DFT (r2SCAN) gives V2Pd3(001) (Cmcm) (thickness t = 4.3 Å) a computed band gap of 0.00 eV.
rMS-RPBEl predicts that CuRhGe (P-62m) has a N(E) within ~0.4 eV of E_F of 0.261 states/eV per atom.
r²SCAN+D4 predicts that the Sb_Zn defect (site 3 of 3) in CdZn6S7 (C2) (1/12 substitution) (remark: doubtful) has a net spin magnetization integrated over the cell of 0.500 Bohr magnetons and a maximum local spin moment of 0.166 Bohr magnetons.
OFR2 gives W substituting for Hf in ScHf2B6 (P-31m) (1 in 12) a real refractive index (589 nm) of 3.860, a real refractive index (193 nm) of 1.990 and an optical extinction coefficient at a wavelength of 193 nm of 1.821.
r²SCAN+rVV10 predicts that the (010) surface of V5Mo (C2/m) (8.5 Å film) has a N(E) within ~0.2 eV of E_F of 1.259 states/eV per atom.
DFT (PBEsol) predicts that the neutral Pb_S defect in Ta3PbS6 (P63/mcm) (calculated in a cell of 40 atoms) has a N(E) within ~0.4 eV of E_F of 0.325 states/eV per atom.
HSEsol predicts that In5Sn(10-10) (R32) (thickness t = 9.9 Å) (remark: doubtful) has a N(E) within ~0.2 eV of E_F of 0.337 states/eV per atom.
hybrid DFT (HSE06) predicts that the Sn_Al defect (site 2 of 4) in Sr3MgAl8 (R3m) (1/32 substitution) has an energy of substitution of -0.45 eV.
DFT (r2SCAN) gives Ta4W3 (I4/mmm) an a of 3.222 Å and a length of lattice vector c of 22.90 Å.
DFT (r2SCAN) gives the neutral Va_K defect (site 1 of 2) in K3HfTa2O9 (P-3m1) (supercell size: 45 atoms, reference: pure elements) a formation energy of 5.18 eV.
HISS predicts that a 2D slab of lithium hafnium chloride (R-3) (1 layer thick) has a computed minimum direct band gap of 6.481 eV.
PET-OMat-S (machine-learned potential) gives the B_C defect (6-fold site) in UCrC2 (Pnma) (1/16 substitution) an energy of substitution of 0.78 eV.
hybrid DFT (HSE06) predicts that Hf6C5O(010) (C2/m) (thickness t = 14.6 Å) has a computed band gap of 0.00 eV.
hybrid DFT (HSE06) gives La2AsBi(11-20) (R-3m) (thickness t = 8.9 Å) a computed minimum direct band gap of 0.677 eV.
DFT (r2SCAN) gives Mn2FeCo(100) (I4/mmm) (thickness t = 3.4 Å) a magnetization M of 3.18 μB/atom.
RS-DDH predicts that stillwellite-type SrBPO5 (P3221) has a computed band gap of 9.11 eV.
DFT-LDA gives the Sb_As defect (site 5 of 7) in In7GaPAs7 (P1) (1/14 substitution) a computed energy of the lowest unoccupied state relative to the highest occupied state of 0.000 eV.
SevenNet-0 (machine-learned potential) gives Cu2SnTeS2 (Cc) a B_0 of 52 GPa.
DFT-LDA predicts that a 2D slab of NbSn2PtS8 (P2/m) (1 layer thick) (remark: doubtful) has a N(E) within ~0.2 eV of E_F of 0.318 states/eV per atom.
SOGGA predicts that W2MoCo3(110) (Pmm2) (thickness t = 6.4 Å) (remark: doubtful: it includes the strain energy of another functional's geometry) has a surface energy γ of 3.02 J/m^2.
DFT (r2SCAN) gives AgNi2Cu2 (Fmm2) a magnetization M of 0.26 μB/atom.
SevenNet-0 (machine-learned potential) gives Hf4VGa3 (I4/mcm) a lowest zone-center optical phonon frequency (negative if imaginary) of 45.98 cm^-1.
DFT (r2SCAN) predicts that the neutral Va_Nb defect in TiHf2NbC4 (P2/m) (calculated in a cell of 32 atoms) has a N(E) within ~0.4 eV of E_F of 0.241 states/eV per atom.
PET-OMAD-S (machine-learned potential) predicts that Cu6BiSbSe8 (Amm2) has a maximum phonon frequency at Γ (simulation cell) of 214.7 cm^-1 and an alloy formation enthalpy from the Pmm2 parent compounds Cu3SbSe4 and Cu3BiSe4 of -0.457 meV/atom.
hybrid DFT (HSE06) gives Rb2RhF6 (P-3m1) a magnetization M of 0.11 μB/atom.
DFT (r2SCAN) predicts that MgTaIrZn(110) (F-43m) (thickness t = 13.3 Å) has a nearest-neighbor distance averaged over all atoms of 2.651 Å, a film thickness measured between the outermost atomic centers of 11.77 Å and a shortest interatomic distance of 2.557 Å.
hybrid DFT (HSE06) gives the I_Te defect (next to 2 Pb and 4 Sn) in PbSnSTe (P1) (1/8 substitution) (remark: doubtful: the cells may differ in a second way, such as a distortion that only some of them made, so their differences needn't come from the stated change) a computed largest energy gap near the Fermi level of 0.612 eV and a computed energy of the lowest unoccupied state relative to the highest occupied state of 0.000 eV.
DFT (PBEsol) predicts that MnCo4Ni8(100) (C2/m) (thickness t = 3.9 Å) has a N(E) within ~0.2 eV of E_F of 1.613 states/eV per atom, a DOS spin polarization near E_F of -65.98 % and a maximum local spin moment of 2.922 Bohr magnetons.
HISS gives the neutral Ta_Zr defect in ZrTaCo4 (F-43m) (calculated in a cell of 24 atoms) a N(E) within ~0.4 eV of E_F of 0.395 states/eV per atom, a DOS spin polarization near E_F of 36.74 %, a net spin magnetization integrated over the cell of 21.81 Bohr magnetons and a maximum local spin moment of 1.817 Bohr magnetons.
HISS gives the Ga_Zn defect in Ag2ZnCl4 (I-4) (1/5 substitution) a computed largest energy gap near the Fermi level of 2.716 eV, a computed energy of the lowest unoccupied state relative to the highest occupied state of 1.245 eV, a net spin magnetization integrated over the cell of 1 Bohr magnetons and a maximum local spin moment of 0.336 Bohr magnetons.
mBEEF gives Ti2Ru (Cmcm) a N(E) within ~0.4 eV of E_F of 0.742 states/eV per atom.
vdW-DF predicts that Li2RuSnO6(100) (Pnn2) (thickness t = 9.8 Å) has an electron affinity χ of 6.09 eV.